Task: estimate the LAK on r2SCAN geometries result for Ge (Fd-3m) with Si on 1.85% of the Ge sites (8.1×10²⁰ cm⁻³) (periodic array of neutral dopants, at the undoped r2SCAN lattice, no spin-orbit coupling, conduction band edge taken at L) (remark: the same calculation in HSE06 missed its lab check).
Answer: calculated doping-induced change in the separation of the host-like conduction and valence band edges 0.017 eV

Q: What does TASK on r2SCAN geometries give for 4H-SiC (P63mc) with a substitutional Ge concentration of 3.0×10²¹/cm³ (6.25% of Si lattice sites) (neutral dopants periodically arranged on hexagonal sites (4 C neighbors, symmetry 3m), undoped lattice constants from r2SCAN, SOC omitted) (remark: the same calculation in HSE06 missed its lab check; another form is close in energy, and other methods may prefer it; other states lie between the host-like edges)?
A: The calculated doping-induced change in the separation of the host-like conduction and valence band edges is 0.036 eV.

Q: What does DFT-r2SCAN give for β-Ga$_2$O$_3$ (C2/m) with 8.33% W occupancy of the Ga sublattice (N_W = 3.2×10²¹ cm⁻³) (dopants: neutral and periodic, site neighbors: 6 O, lattice: undoped r2SCAN, site symmetry: m, SOC: off) (remark: the same calculation in HSE06 missed its lab check; dopant states pin the Fermi level, so the carrier count is an estimate)?
A: The calculated doping-induced change in the separation of the host-like conduction and valence band edges is 0.308 eV.

Task: estimate the HSE06 on r2SCAN+rVV10 geometries result for 2H-MoS$_2$ (space group P63/mmc) doped with 2.3×10²¹ cm⁻³ phosphorus occupying 6.25% of the sulfur sites (layered crystal in bulk form, neutral dopant superlattice, r2SCAN+rVV10 cell parameters of the undoped host, SOC excluded) (remark: this method missed its lab check).
Answer: calculated doping-induced change in the separation of the host-like conduction and valence band edges -0.406 eV

Task: estimate the TASK on r2SCAN geometries result for Si3Ge (P-4m2) with N on 2.08% of the Si sites (7.5×10²⁰ cm⁻³) (ordered alloy, periodic array of neutral dopants, site beside 4 Si, at the undoped r2SCAN lattice, site symmetry m, no spin-orbit coupling) (remark: not checked against measurements; other states lie between the host-like edges).
Answer: calculated doping-induced change in the separation of the host-like conduction and valence band edges 0.071 eV

Task: estimate the HSE06 on r2SCAN geometries result for Si3Ge (P-4m2) with In on 2.08% of the Si sites (7.5×10²⁰ cm⁻³) (ordered alloy, periodic array of neutral dopants, site beside 2 Si and 2 Ge, at the undoped r2SCAN lattice, site symmetry mm2, no spin-orbit coupling) (remark: this method missed its lab check; another form is close in energy, and other methods may prefer it).
Answer: calculated doping-induced change in the separation of the host-like conduction and valence band edges -0.157 eV

Q: What does HSE06 on r2SCAN geometries give for R3m InGaZnO$_4$ with 25% of the Ga atoms replaced by Nb (3.1×10²¹ cm⁻³) (Ga/Zn layer-ordered crystal, periodic neutral dopants on C$_s$ sites, pristine r2SCAN cell, no SOC) (remark: this method missed its lab check; another form is close in energy, and other methods may prefer it)?
A: The calculated doping-induced change in the separation of the host-like conduction and valence band edges is -0.056 eV.

Q: What does LAK on r2SCAN geometries give for Ge-substituted SnO$_2$ (P42/mnm, Sn-site dopant fraction x = 6.25%, N_Ge = 1.7×10²¹ cm⁻³) (neutral dopants on a regular lattice, r2SCAN cell of the dopant-free crystal, SOC off) (remark: the same calculation in HSE06 missed its lab check)?
A: The calculated doping-induced change in the separation of the host-like conduction and valence band edges is -0.213 eV.

Task: estimate the DFT-r2SCAN result for ZnO (P63mc) with Lu on 2.78% of the Zn sites (1.2×10²¹ cm⁻³) (periodic array of neutral dopants, at the undoped r2SCAN lattice, no spin-orbit coupling) (remark: the same calculation in HSE06 missed its lab check).
Answer: calculated doping-induced change in the separation of the host-like conduction and valence band edges 0.021 eV

Q: What does TASK on r2SCAN geometries give for silicon (space group Fd-3m) substitutionally doped with indium to 9.2×10²⁰ atoms/cm³ (1.85 atomic percent) (neutral dopants on a regular lattice, r2SCAN cell of the dopant-free crystal, SOC off) (remark: the same calculation in HSE06 missed its lab check)?
A: The calculated doping-induced change in the separation of the host-like conduction and valence band edges is -0.254 eV.

Q: What does TASK on r2SCAN geometries give for ZnO (P63mc) at a doping level of 1.2×10²¹ cm⁻³ (2.78% substitution of O by Br) (neutral dopants on a regular lattice, r2SCAN cell of the dopant-free crystal, SOC off) (remark: the same calculation in HSE06 missed its lab check)?
A: The calculated doping-induced change in the separation of the host-like conduction and valence band edges is -0.047 eV.